First-principles data

Formula, Space group, Theory, Result
monoclinic Ta3Be2B4, C2/m, r²SCAN, shear modulus 246 GPa; E-modulus 568 GPa
trigonal Sc8B8N3Cl, P-3m1, r²SCAN, V/N 11.6 Å3/atom